First-principles data

| formula | system | method | contribution of the assigned motion to the band [%] |
|---|---|---|---|
| hydroxylated α-cristobalite SiO2(101) (single silanols, 4.9 OH/nm²) | band of the bend of OH bonded to B (mixed with the Si-O stretch of O bonded to B and Si; B-O stretch of O bonded to B and Si; the higher in wavenumber of 2 such; one mode per cell) at the reacting site before the step B-O-H* + HfCl4 → B-O-HfCl3* + HCl (earlier: BCl3 binds at O-H and loses Cl as HCl, then H2O replaces the grafted group's Cl with OH, releasing HCl (twice)), simulation cell of 1.6 nm² | r²SCAN+rVV10 | 40 |